Simulation summary

## clean (100) surface of TiN, reaction C6H5S* + H2 → PhSH + H* at a full inhibitor layer of benzenethiol (bound by PhSH → C6H5S* + ½ H2; 2.8 per nm²), 1.78 nm² cell, gas at 10 Pa
transition-state theory on optB88-vdW//r2SCAN+rVV10 results
remark: r2SCAN+rVV10 missed its lab check on layers' densities and losses; other bonds change too; the loss may only thin the layer
log10(net TOF / s⁻¹) at 150 °C, without competing reactions: -19.3
log10(net TOF / s⁻¹) at 250 °C, without competing reactions: -14.1
log10(net TOF / s⁻¹) at 350 °C, without competing reactions: -10.6
log10(net TOF / s⁻¹) at 450 °C, without competing reactions: -8.0

## amorphous SiO2 with 4.1 OH per nm², reaction [C6H5O]* + Ru(tmm)(CO)3 → [C6H5O]Ru(tmm)(CO)2* + CO (Ru(tmm)(CO)3 = tricarbonyl(trimethylenemethane)ruthenium) at a full inhibitor layer of phenol (bound by phenol + OH* → C6H5O* + H2O; 4.1 per nm²), 1.45 nm² cell, gas at 10 Pa
transition-state theory on optB88-vdW//r2SCAN+rVV10 results
remark: not checked against measurements; from a constrained structure, not a true saddle; one patch of a glass that a learned potential made; the final products' energy is unknown; the slab has a lower form; with estimated vibrations
log10(net TOF / s⁻¹) at 150 °C, without competing reactions: -48.1
log10(net TOF / s⁻¹) at 250 °C, without competing reactions: -39.2
log10(net TOF / s⁻¹) at 350 °C, without competing reactions: -33.2

## amorphous HfO2 with 6.7 OH/nm², reaction O-[C4H12NSi]* + Hf(NMe2)4 → O-Hf(NMe2)3* + [C4H12NSi]NMe2 (Hf(NMe2)4 = tetrakis(dimethylamido)hafnium) at a full inhibitor layer of bis(dimethylamino)dimethylsilane (bound by SiMe2(NMe2)2 + H* → SiC4H12N* + C2H7N; 1.7 per nm²), 1.19 nm² cell, gas at 10 Pa
transition-state theory on HSE06-D3(BJ)//r2SCAN+rVV10 results
remark: not checked against measurements; a higher saddle may lie on the way; an unconfirmed saddle; one patch of a glass that a learned potential made; other bonds change too; with estimated vibrations
log10(net TOF / s⁻¹) at 150 °C, without competing reactions: -18.9
log10(net TOF / s⁻¹) at 250 °C, without competing reactions: -16.6
log10(net TOF / s⁻¹) at 350 °C, without competing reactions: -15.0

## bare W(110), reaction HfCp(NMe2)3 → Hf(C5H5)(NMe2)2* + NMe2* (HfCp(NMe2)3 = (cyclopentadienyl)tris(dimethylamido)hafnium) at a full inhibitor layer of butanethiol (bound by BuSH → C4H9S* + ½ H2; 6.1 per nm²), less one molecule per cell,, 1.48 nm² cell, gas at 10 Pa
transition-state theory on optB88-vdW//r2SCAN+rVV10 results
remark: not checked against measurements; from a constrained structure, not a true saddle; the final products' energy is unknown; the reference layer relaxed to a lower form; with estimated vibrations
log10(net TOF / s⁻¹) at 150 °C, without competing reactions: -68.6
log10(net TOF / s⁻¹) at 250 °C, without competing reactions: -56.8
log10(net TOF / s⁻¹) at 350 °C, without competing reactions: -48.8